Simulation summary

hybrid DFT (HSE06) run on c-In₂O₃, substitutional calcium impurity at the indium site (Ca_In), in its lowest form at each charge (remark: not checked against measurements) finished: lowest principal value of the defect elastic dipole, q = -1, Fermi energy at the valence-band maximum (expansion positive) = 5.0 eV, P2 (principal elastic dipole components ordered P1 ≤ P2 ≤ P3, positive = expansive), q = -1, EF = E_VBM = 6.5 eV, largest principal elastic dipole component, q = -1, Fermi level referenced to and set at the VBM (positive sign for lattice dilation) = 6.5 eV
hybrid DFT (HSE06) run on wurtzite ZnO, substitutional arsenic impurity at the zinc site (As_Zn), in its lowest form at each charge (remark: not checked against measurements) finished: lowest principal value of the defect elastic dipole, q = +3, Fermi energy at the valence-band maximum (expansion positive) = 11.5 eV, P2 (principal elastic dipole components ordered P1 ≤ P2 ≤ P3, positive = expansive), q = +3, EF = E_VBM = 15.3 eV, largest principal elastic dipole component, q = +3, Fermi level referenced to and set at the VBM (positive sign for lattice dilation) = 15.3 eV
DD-r²SCAN run on 3C-SiC (F-43m), substitutional rhodium impurity at the silicon site (Rh_Si), in its lowest form at each charge (remark: not checked against measurements) finished: lowest principal value of the force dipole tensor at defect charge q = 0 (positive when it dilates the crystal) = 4.9 eV, intermediate eigenvalue of the elastic dipole tensor in charge state 0 (positive for lattice expansion) = 5.3 eV, highest principal component of the elastic dipole tensor, P_max (charge state 0, positive for expansion of the host) = 12.5 eV
DFT (r2SCAN) run on diamond cubic Si, substitutional chlorine (Cl_Si), in its lowest form at each charge (remark: the spin is unsure) finished: lowest principal value of the defect elastic dipole, q = +1, Fermi energy at the valence-band maximum (expansion positive) = 3.2 eV, P2 (principal elastic dipole components ordered P1 ≤ P2 ≤ P3, positive = expansive), q = +1, EF = E_VBM = 7.0 eV, largest principal elastic dipole component, q = +1, Fermi level referenced to and set at the VBM (positive sign for lattice dilation) = 9.1 eV
DFT (r2SCAN) run on rutile GeO₂ (P4₂/mnm), fluorine at an interstitial site (Fᵢ), in the lowest form on its migration path (remark: a rival form or path lies close; not checked against measurements) finished: lowest principal value of the defect elastic dipole, q = -1, Fermi energy at the valence-band maximum (expansion positive) = 6.7 eV, P2 (principal elastic dipole components ordered P1 ≤ P2 ≤ P3, positive = expansive), q = -1, EF = E_VBM = 10.4 eV, largest principal elastic dipole component, q = -1, Fermi level referenced to and set at the VBM (positive sign for lattice dilation) = 15.6 eV
DD-r²SCAN run on wurtzite AlN (P63mc), N on Al's site, in its lowest form at each charge (remark: not checked against measurements) finished: lowest principal value of the force dipole tensor at defect charge q = 0 (positive when it dilates the crystal) = -14.2 eV, intermediate eigenvalue of the elastic dipole tensor in charge state 0 (positive for lattice expansion) = -13.9 eV, highest principal component of the elastic dipole tensor, P_max (charge state 0, positive for expansion of the host) = 4.1 eV
hybrid DFT (HSE06) run on wurtzite GaN, boron at an interstitial site (Bᵢ), in the lowest form on its migration path (remark: a rival form or path lies close; not checked against measurements) finished: lowest principal value of the defect elastic dipole, q = +1, Fermi energy at the valence-band maximum (expansion positive) = 11.5 eV, P2 (principal elastic dipole components ordered P1 ≤ P2 ≤ P3, positive = expansive), q = +1, EF = E_VBM = 15.3 eV, largest principal elastic dipole component, q = +1, Fermi level referenced to and set at the VBM (positive sign for lattice dilation) = 25.4 eV
DFT (r2SCAN) run on baddeleyite-type HfO₂, complex formed by a substitutional carbon impurity at the oxygen site and lithium at an interstitial site (C_O–Liᵢ), in its lowest form at each charge (remark: not checked against measurements) finished: lowest principal value of the defect elastic dipole, q = +1, Fermi energy at the valence-band maximum (expansion positive) = 0.7 eV, P2 (principal elastic dipole components ordered P1 ≤ P2 ≤ P3, positive = expansive), q = +1, EF = E_VBM = 13.4 eV, largest principal elastic dipole component, q = +1, Fermi level referenced to and set at the VBM (positive sign for lattice dilation) = 21.1 eV
DD-r²SCAN run on zinc-blende SiGe (F-43m), silicon vacancy (V_Si), an ordered alloy, in its lowest form at each charge (remark: the spin is unsure; not checked against measurements) finished: lowest principal value of the defect elastic dipole, q = -1, Fermi energy at the valence-band maximum (expansion positive) = -6.7 eV, P2 (principal elastic dipole components ordered P1 ≤ P2 ≤ P3, positive = expansive), q = -1, EF = E_VBM = -6.7 eV, largest principal elastic dipole component, q = -1, Fermi level referenced to and set at the VBM (positive sign for lattice dilation) = -4.9 eV
hybrid DFT (HSE06) run on alpha-quartz SiO₂ (P3₂21), complex formed by a substitutional arsenic impurity at the silicon site and a substitutional nitrogen impurity at the oxygen site (As_Si–N_O), in its lowest form at each charge (remark: the supercell may bias an open shell's anisotropy; not checked against measurements) finished: lowest principal value of the defect elastic dipole, q = +1, Fermi energy at the valence-band maximum (expansion positive) = -2.5 eV, P2 (principal elastic dipole components ordered P1 ≤ P2 ≤ P3, positive = expansive), q = +1, EF = E_VBM = -1.3 eV, largest principal elastic dipole component, q = +1, Fermi level referenced to and set at the VBM (positive sign for lattice dilation) = 0.1 eV
DD-r²SCAN run on β-Si₃N₄, substitutional yttrium impurity at the silicon site (Y_Si), in its lowest form at each charge (remark: the supercell may bias an open shell's anisotropy; not checked against measurements) finished: lowest principal value of the force dipole tensor at defect charge q = 0 (positive when it dilates the crystal) = 21.8 eV, intermediate eigenvalue of the elastic dipole tensor in charge state 0 (positive for lattice expansion) = 30.8 eV, highest principal component of the elastic dipole tensor, P_max (charge state 0, positive for expansion of the host) = 34.6 eV
DD-r²SCAN run on α-Al₂O₃ (R-3c), substitutional cobalt impurity at the aluminum site (Co_Al), in its lowest form at each charge (remark: the supercell may bias an open shell's anisotropy; not checked against measurements) finished: lowest principal value of the defect elastic dipole, q = -1, Fermi energy at the valence-band maximum (expansion positive) = 3.3 eV, P2 (principal elastic dipole components ordered P1 ≤ P2 ≤ P3, positive = expansive), q = -1, EF = E_VBM = 13.7 eV, largest principal elastic dipole component, q = -1, Fermi level referenced to and set at the VBM (positive sign for lattice dilation) = 13.7 eV
DFT (r2SCAN) run on monoclinic ZrO₂, substitutional rhenium impurity at the zirconium site (Re_Zr), in its lowest form at each charge (remark: the supercell may bias an open shell's anisotropy; not checked against measurements) finished: lowest principal value of the defect elastic dipole, q = +2, Fermi energy at the valence-band maximum (expansion positive) = -12.9 eV, P2 (principal elastic dipole components ordered P1 ≤ P2 ≤ P3, positive = expansive), q = +2, EF = E_VBM = -5.7 eV, largest principal elastic dipole component, q = +2, Fermi level referenced to and set at the VBM (positive sign for lattice dilation) = -3.1 eV
DFT (r2SCAN) run on bcc Ta, boron at an interstitial site (Bᵢ), in the lowest form on its migration path (remark: the same calculation in PBEsol missed its lab check) finished: algebraically smallest eigenvalue of Pij, the elastic dipole tensor (positive if the crystal expands) = 9.4 eV, intermediate eigenvalue of the elastic dipole tensor (positive for lattice expansion) = 9.4 eV, maximum eigenvalue of the elastic dipole tensor Pij (positive = expansive) = 19.0 eV
DFT (r2SCAN) run on InGaZnO4 (P2/m), Si on Ga's site next to a vacancy of Zn, with its cations ordered, in its lowest form at each charge (remark: not checked against measurements) finished: lowest principal value of the defect elastic dipole, q = -1, Fermi energy at the valence-band maximum (expansion positive) = -6.4 eV, P2 (principal elastic dipole components ordered P1 ≤ P2 ≤ P3, positive = expansive), q = -1, EF = E_VBM = -5.4 eV, largest principal elastic dipole component, q = -1, Fermi level referenced to and set at the VBM (positive sign for lattice dilation) = -2.6 eV
DFT-PBEsol run on HfSiO4 (I41/amd), interstitial H, in the lowest form on its migration path (remark: not checked against measurements) finished: lowest principal value of the defect elastic dipole, q = +1, Fermi energy at the valence-band maximum (expansion positive) = -0.8 eV, P2 (principal elastic dipole components ordered P1 ≤ P2 ≤ P3, positive = expansive), q = +1, EF = E_VBM = 2.2 eV, largest principal elastic dipole component, q = +1, Fermi level referenced to and set at the VBM (positive sign for lattice dilation) = 5.1 eV
DFT (r2SCAN) run on β-Ga₂O₃, complex formed by a substitutional lithium impurity at the gallium site and hydrogen at an interstitial site (Li_Ga–Hᵢ), in its lowest form at each charge (remark: the supercell may bias an open shell's anisotropy; not checked against measurements) finished: lowest principal value of the force dipole tensor at defect charge q = 0 (positive when it dilates the crystal) = -2.6 eV, intermediate eigenvalue of the elastic dipole tensor in charge state 0 (positive for lattice expansion) = 2.3 eV, highest principal component of the elastic dipole tensor, P_max (charge state 0, positive for expansion of the host) = 6.5 eV
DD-r²SCAN run on diamond (C), substitutional sodium (Na_C), in its lowest form at each charge (remark: the spin is unsure) finished: lowest principal value of the defect elastic dipole, q = -1, Fermi energy at the valence-band maximum (expansion positive) = 28.2 eV, P2 (principal elastic dipole components ordered P1 ≤ P2 ≤ P3, positive = expansive), q = -1, EF = E_VBM = 31.2 eV, largest principal elastic dipole component, q = -1, Fermi level referenced to and set at the VBM (positive sign for lattice dilation) = 33.4 eV
DD-r²SCAN run on MgO (Fm-3m), S on O's site, in its lowest form at each charge (remark: not checked against measurements) finished: lowest principal value of the defect elastic dipole, q = +2, Fermi energy at the valence-band maximum (expansion positive) = 12.8 eV, P2 (principal elastic dipole components ordered P1 ≤ P2 ≤ P3, positive = expansive), q = +2, EF = E_VBM = 22.2 eV, largest principal elastic dipole component, q = +2, Fermi level referenced to and set at the VBM (positive sign for lattice dilation) = 35.0 eV
DFT (r2SCAN) run on CuAu-I ordered InGaAs2 (P-4m2), N on As's site next to a vacancy of As, an ordered alloy, in the lowest form on its migration path (remark: a rival form or path lies close; not checked against measurements) finished: lowest principal value of the defect elastic dipole, q = +1, Fermi energy at the valence-band maximum (expansion positive) = -22.0 eV, P2 (principal elastic dipole components ordered P1 ≤ P2 ≤ P3, positive = expansive), q = +1, EF = E_VBM = -18.1 eV, largest principal elastic dipole component, q = +1, Fermi level referenced to and set at the VBM (positive sign for lattice dilation) = -6.0 eV
DFT (r2SCAN) run on zircon (ZrSiO₄), complex formed by a silicon vacancy and hydrogen at an interstitial site (V_Si–Hᵢ), in its lowest form at each charge (remark: not checked against measurements) finished: lowest principal value of the defect elastic dipole, q = -3, Fermi energy at the valence-band maximum (expansion positive) = 10.2 eV, P2 (principal elastic dipole components ordered P1 ≤ P2 ≤ P3, positive = expansive), q = -3, EF = E_VBM = 11.7 eV, largest principal elastic dipole component, q = -3, Fermi level referenced to and set at the VBM (positive sign for lattice dilation) = 20.1 eV
DFT-PBEsol run on body-centered cubic W, magnesium–vacancy pair (Mg_W–V_W), in the lowest form on its migration path (remark: this method missed its lab check) finished: algebraically smallest eigenvalue of Pij, the elastic dipole tensor (positive if the crystal expands) = -13.4 eV, intermediate eigenvalue of the elastic dipole tensor (positive for lattice expansion) = -7.1 eV, maximum eigenvalue of the elastic dipole tensor Pij (positive = expansive) = -7.1 eV